Simulation summary

According to MACE-MPA-0 (machine-learned potential), a neutral vacancy on the W sublattice (V$_{W}$) (site 1 of 2) in ordered W$_{0.5}$Mo$_{0.5}$N [P3m1] (32-atom cell, from the pure elements) has a formation energy E$_{f}$ of -0.10 eV. At the PET-OMat-S (machine-learned potential) level, a neutral Te-on-Se antisite defect (Te$_{Se}$) (next to 3 Mo) in MoTiSe$_{2}$Te$_{2}$ [P3m1] (24-atom cell, from the pure elements) (remark: doubtful: it includes the strain energy of another functional's geometry) shows a formation energy E$_{f}$ of 0.49 eV. At the GFN1-xTB (tight binding) level, a neutral Si vacancy in hexagonal diamond Si [P63/mmc] (36-atom cell, from the pure elements) shows a formation energy E$_{f}$ of 2.65 eV. When Si (Fd-3m) is measured, the vacancy formation energy is 4 eV (high-purity bulk, annealed in hydrogen). At the PBEsol level, a neutral N vacancy (site 3 of 4) in InAl3N4 [Pm] (32-atom cell, from the pure elements) (remark: doubtful: it includes the strain energy of another functional's geometry) shows a formation energy E$_{f}$ of 4.35 eV. According to PBE+rVV10L, a neutral Ge-on-Si antisite defect (Ge$_{Si}$) (site 7 of 7) in ordered Ge$_{0.3}$Si$_{0.7}$ [Cm] (30-atom cell, Si-rich) (remark: doubtful: it includes the strain energy of another functional's geometry) has a formation energy E$_{f}$ of -0.04 eV. According to PBE, a neutral vacancy on the Sc sublattice (V$_{Sc}$) in L12 scandium trialuminide [Pm$\bar{3}$m] (32-atom cell, Sc-rich) (remark: doubtful: it includes the strain energy of another functional's geometry) has a formation energy E$_{f}$ of 2.31 eV. At the PBE level, a neutral As vacancy (site 2 of 3) in Nb2AsP [Cm] (36-atom cell, from the pure elements) shows a formation energy E$_{f}$ of 3.66 eV. According to LDA, a neutral Se-on-Sn antisite defect (Se$_{Sn}$) (site 1 of 2) in Sn$_{2}$PtSSe$_{5}$ [P3m1] (36-atom cell, from the pure elements) (remark: doubtful: it includes the strain energy of another functional's geometry) has a formation energy E$_{f}$ of 1.43 eV. According to PBEsol, a neutral Ta vacancy in TaNbO5 [Pmc21] (28-atom cell, from the pure elements) has a formation energy E$_{f}$ of 18.59 eV. At the PBE+D3 level, a neutral Ga interstitial in Sr2In2GaPb [P3m1] (24-atom cell, from the pure elements) (remark: doubtful: it includes the strain energy of another functional's geometry) shows a formation energy E$_{f}$ of 0.01 eV. According to PBEsol, the neutral S self-interstitial (S$_{i}$) in ordered Cd$_{0.25}$Zn$_{0.75}$S$_{0.75}$Se$_{0.25}$ [Cm] (32-atom cell, from the pure elements) has a formation energy E$_{f}$ of 1.91 eV. At the MACE-MPA-0 (machine-learned potential) level, a neutral P vacancy in Al3GaP4 [P-43m] (32-atom cell, from the pure elements) shows a formation energy E$_{f}$ of 3.22 eV. At the rev-vdW-DF2 level, a neutral vacancy on the Fe sublattice (V$_{Fe}$) in CdI2-type iron diiodide (24-atom cell, I-rich) shows a formation energy E$_{f}$ of -1.17 eV. According to MACE-MPA-0 (machine-learned potential), a neutral vacancy on the C sublattice (V$_{C}$) (next to 3 Nb and 3 Zr) in Zr$_{3}$NbC$_{4}$ [R$\bar{3}$m] (32-atom cell, from the pure elements) has a formation energy E$_{f}$ of 0.82 eV. According to PBE+D3(BJ), the neutral Al self-interstitial (Al$_{i}$) in InGaAlP$_{3}$ [P3m1] (24-atom cell, from the pure elements) (remark: doubtful: it includes the strain energy of another functional's geometry) has a formation energy E$_{f}$ of 3.00 eV. At the MACE-MPA-0 (machine-learned potential) level, a neutral vacancy on the W sublattice (V$_{W}$) in 2H-tungsten(IV) sulfide [P6$_{3}$/mmc] (24-atom cell, W-rich) (remark: doubtful: it includes the strain energy of another functional's geometry) shows a formation energy E$_{f}$ of 4.62 eV.